First-principles data

- hexagonal RuMoN2 [P63/mmc]: PET-OMAD-S (machine-learned potential) elastic constant C44 74.58 GPa
- Sn3S5Se [R3]: PET-OMat-S+D3(BJ) (machine-learned potential) elastic constant C44 4.76 GPa, Poisson's ratio (Voigt–Reuss–Hill average) 0.254